HSE06 hybrid DFT gives Mg₂Zn₂InNS₄ (Pca2₁) (carriers: electrons) an electron mass in HSE06, in the lightest direction of 0.18 mₑ, an assured density-of-states mass of the electrons in HSE06 of 0.36 mₑ, a complexity factor of the electrons in HSE06 of 1.3, an assured complexity factor of the electrons in HSE06 of 1.3, a least vertical distance from the electrons' band to the next, near its edge, in HSE06 of 1.78 eV and a least vertical distance from the electrons' band to the next, near its edge, in HSE06, up to 5 eV of 1.78 eV.

HSE06 hybrid DFT predicts that CdIn3GeN5 (C2221) (carriers: electrons) has an electron mass in HSE06, in the lightest direction of 0.10 mₑ, an electron mass in HSE06, in the heaviest direction of 0.11 mₑ, an assured density-of-states mass of the electrons in HSE06 of 0.10 mₑ, a complexity factor of the electrons in HSE06 of 0.9, an assured complexity factor of the electrons in HSE06 of 0.9 and a least vertical distance from the electrons' band to the next, near its edge, in HSE06 of 2.49 eV.